First-principles data

Ni1 O6 Ru1 Sr3 (R3̄c, rhombohedral)
functional: r2SCAN meta-GGA
net moment: 0.00 μB per atom

Co2 Ir1 Ni1 (P4/mmm, tetragonal), under 8 GPa
functional: GGA-PBEsol
net moment: 1.02 μB per atom

FeCo2Mn2 (I4/mmm)
functional: GGA-PBE
net moment: 0.79 μB per atom

Bi1 Co1 O6 V1 (P4₂nm, tetragonal)
functional: r2SCAN meta-GGA
net moment: 0.46 μB per atom

Fe2 La1 O6 Y1 (P4/mmm, tetragonal)
functional: DFT-LDA
net moment: 0.59 μB per atom

Al8 Eu2 Fe1 (P4/mmm, tetragonal)
functional: PBE+U
net moment: 0.00 μB per atom

Cu5 Fe1 Se6 (P3m1, trigonal), +3% biaxial strain parallel to (0001)
functional: GGA-PBE
net moment: 0.24 μB per atom

Ir (Im-3m)
functional: GGA-PBE
net moment: 0.59 μB per atom

Co3 Fe5 Mn2 (P4/mmm, tetragonal), keeping the Fe₅Co₃Pt₂ lattice
functional: GGA-PBEsol
net moment: 2.11 μB per atom

Mg2 Nb2 Ni1 O8 (C2/c, monoclinic)
functional: r2SCAN meta-GGA
net moment: 0.15 μB per atom

Ag1 O10 V4 (Cm, monoclinic)
functional: PBE+U
net moment: 0.07 μB per atom

Al2 In2 O9 V2 (Pbam, orthorhombic)
functional: r2SCAN meta-GGA
net moment: 0.13 μB per atom

β-cobalt
functional: GGA-PBEsol
net moment: 1.61 μB per atom
expt.: saturation moment per atom = 1.7 μB (fcc, bulk phase value)

tetragonal spinel ZnV₂O₄, under uniaxial strain of +1.2% in the [110] direction
functional: GGA-PBE
net moment: 0.00 μB per atom

Co3 Fe3 Ni4 Pd2 (Cm, monoclinic)
functional: PW91
net moment: 1.38 μB per atom

Ni2MnGa (Fm-3m)
functional: WC
net moment: 0.99 μB per atom
expt.: saturation moment per atom = 1.05 μB

filled skutterudite PrOs₄P₁₂
functional: GGA-PBEsol
net moment: 0.09 μB per atom

MnZn6 (Cmmm)
functional: AM05
net moment: 0.38 μB per atom

chromium thiophosphate (C2/m, monoclinic)
functional: r2SCAN meta-GGA
net moment: 0.50 μB per atom

Mn1 Te2 Zn1 (R3m, rhombohedral)
functional: GGA-PBE
remark: not the ground state
net moment: 1.24 μB per atom

AgCuCoO2 (Pnma)
functional: r2SCAN meta-GGA
net moment: 0.53 μB per atom

KNaCr2Se4 (C2/m), spins ferromagnetic
functional: WC
net moment: 0.75 μB per atom

Co1 Mn1 Ni1 Pd1 (Pmmm, orthorhombic)
functional: PW91
net moment: 1.49 μB per atom

manganese selenide (R3̄m, rhombohedral), under 6 GPa
functional: HSE06 hybrid DFT
net moment: 0.00 μB per atom

Ca4 Cr6 O16 W1 (C2, monoclinic)
functional: r2SCAN meta-GGA
net moment: 0.00 μB per atom

fcc iron
functional: GGA-PBE
remark: not the ground state
net moment: 1.12 μB per atom
expt.: Fe (fcc, Fm-3m): saturation moment per atom = 2.5 μB (film, metastable fcc, epitaxial, high-spin, lattice constant 3.65 A)

manganese telluride (P6₃/mmc, hexagonal), +3% biaxial strain parallel to (112̄0)
functional: HSE06 hybrid DFT
net moment: 0.00 μB per atom

B2 Co1 Fe1 Ni2 (Fmm2, orthorhombic), under uniaxial strain of -1.2% in the [010] direction
functional: GGA-PBEsol
remark: doubtful
net moment: 0.41 μB per atom

FeCo2Pt (C2/m)
functional: GGA-PBEsol
net moment: 1.64 μB per atom

Ag2 Pt3 Ru5 (Cmmm, orthorhombic), +3% [100] uniaxial strain, lateral dimensions fixed
functional: GGA-PBE
net moment: 0.16 μB per atom

L12 Fe₃Pt (Pm3̄m, cubic), under 3 GPa
functional: RPBE
net moment: 2.14 μB per atom
expt.: Fe3Pt (Cu3Au type, Pm-3m) at ambient pressure: saturation moment per atom = 2.24 μB (0 K, ordered state)

Se5 Ta1 V1 (I4mm, tetragonal), under 6 GPa
functional: GGA-PBE
net moment: 0.00 μB per atom